Calculated properties

formula  system  theory  remark  result
bare Ru(0001) slab  C atom (bonded to H, 2 C and Hf; C-C 1.40 to 1.43 Å, C-Hf 2.50 Å; one of 3 alike) of intact adsorbed Hf(MeCp)2Me(OMe), coverage 0.63 per nm²  RPBE ΔSCF on r2SCAN+rVV10 geometries  its lab check passed, but had no case like this; partly dissociated, with a bond stretched by over 18%; at best metastable, as a reacted form is lower  E_B(C 1s) (E_F = 0, calibrated to one experimental line) 284.45 eV
F-covered AlN(0001) (3 F per 4 topmost Al)  C atom (bonded to 3 H and N; C-N 1.51 Å) of intact adsorbed SiMe3(NMe2), coverage 1.00 per nm²  PBEsol ΔSCF on r2SCAN+rVV10 geometries  its lab check passed, but had no case like this; the slab has an unscreened polarization field; the slab's own field lowers the top's lines by roughly 0.55 eV against the substrate's; a bond of the surface opens  BE(C 1s) relative to E_vac of the surface prior to adsorption (single-line experimental calibration) 291.52 eV
fluorinated (-111) surface of monoclinic HfO2 with 18.3 F atoms per nm²  C atom (bonded to H, 2 C and Zr; one of 5 alike) of intact adsorbed ZrCp(NMe2)3, coverage 0.76 per nm²  PBEsol ΔSCF on r2SCAN+rVV10 geometries  its lab check passed, but had no case like this; the surface is metastable, as it has a lower form; partly dissociated, with a bond stretched by over 18%; a bond of the surface opens  BE(C 1s) relative to E_vac of the surface prior to adsorption (single-line experimental calibration) 291.11 eV
a-InGaZnO4 functionalized with OH at 6.9 groups/nm²  C atom (in C2H7OSn; bonded to 3 H and Sn; one of 2 alike) of the adsorbed product of the step O-SnMe3* + H2O → O-SnMe2(OH)* + CH4 (earlier: SnMe4 binds at O-H and loses Me as CH4), coverage 0.86 per nm²  PBEsol ΔSCF on r2SCAN+rVV10 geometries  its lab check passed, but had no case like this; one small patch, and a learned potential made the glass; the surface is metastable, as it has a lower form; the product may have lower forms  BE(C 1s) relative to E_vac of the surface prior to adsorption (single-line experimental calibration) 289.39 eV
Si0.5Ge0.5(100)-(2×1), with one H on each dimer atom  C atom (in C4H13N2Si; bonded to 3 H and N; one of 4 alike) of the adsorbed product of the step Si-H* + SiH(NMe2)3 → Si-SiH(NMe2)2* + HNMe2, coverage 0.82 per nm²  HSE06 ΔSCF on r2SCAN+rVV10 geometries  its lab check passed, but had no case like this; one random arrangement of the alloy; the product may have lower forms  BE(C 1s) relative to E_vac of the surface prior to adsorption (single-line experimental calibration) 290.41 eV
bare (10-10)-oriented β-Si3N4 surface  C atom (bonded to 3 H and C) of intact adsorbed acetic acid, coverage 0.76 per nm²  PBEsol ΔSCF on r2SCAN+rVV10 geometries  its lab check passed, but had no case like this; at best metastable, as a reacted form is lower; a bond of the surface opens  BE(C 1s) relative to E_vac of the surface prior to adsorption (single-line experimental calibration) 289.95 eV
bare Co(0001) slab  C atom (bonded to H, C and S, and to Co of the surface; one of 2 alike) of intact adsorbed thiophene, coverage 1.19 per nm²  r2SCAN ΔSCF on r2SCAN+rVV10 geometries  its lab check passed, but had no case like this; at best metastable, as a reacted form is lower  E_B(C 1s) (E_F = 0, calibrated to one experimental line) 284.46 eV
bare diamond(100), with symmetric dimers (2×1)  surface C atom (bonded to 3 C, and to Al of the adsorbate; 0.1 Å above the adsorbate-free surface's top heavy atom) beside reacted AlMe2Cl (split into CH2AlCl (on C), CH3 (on C) and H (on C)), coverage 0.99 per nm²  PBEsol ΔSCF on r2SCAN+rVV10 geometries  its lab check passed, but had no case like this; other products may be lower  BE(C 1s) relative to E_vac of the surface prior to adsorption (single-line experimental calibration) 289.68 eV; XPS chemical shift of C 1s from the substrate component -1.38 eV
bare Si(111), with adatoms and rest atoms (2×2)  C atom (bonded to H and 2 C) of intact adsorbed acetylacetone (enol), coverage 0.65 per nm²  HSE06 ΔSCF on r2SCAN+rVV10 geometries  the real surface's full reconstruction is left out; at best metastable, as a reacted form is lower  BE(C 1s) relative to E_vac of the surface prior to adsorption (single-line experimental calibration) 288.94 eV
hydroxylated anatase TiO2(001) surface (4.7 terminal OH/nm²)  C atom (bonded to 2 H and 2 C; one of 2 alike) of intact adsorbed BuNH2, coverage 0.78 per nm²  r2SCAN ΔSCF on r2SCAN+rVV10 geometries  the real surface's full reconstruction is left out; at best metastable, as a reacted form is lower  BE(C 1s) relative to E_vac of the surface prior to adsorption (single-line experimental calibration) 290.45 eV
clean MgO(100)  C atom (in a molecule with no bond to the surface; bonded to 3 C and Ru; one of 2 alike) of intact adsorbed Ru(EtCp)2, coverage 0.71 per nm²  HSE06 ΔSCF on r2SCAN+rVV10 geometries  its lab check passed, but had no case like this  BE(C 1s) relative to E_vac of the surface prior to adsorption (single-line experimental calibration) 289.39 eV
bare monoclinic ZrO2(-111)  C atom (bonded to 2 F and 2 C; one of 4 alike) of intact adsorbed octafluorocyclobutane, coverage 0.75 per nm²  PBEsol ΔSCF on r2SCAN+rVV10 geometries  its lab check passed, but had no case like this  BE(C 1s) relative to E_vac of the surface prior to adsorption (single-line experimental calibration) 296.52 eV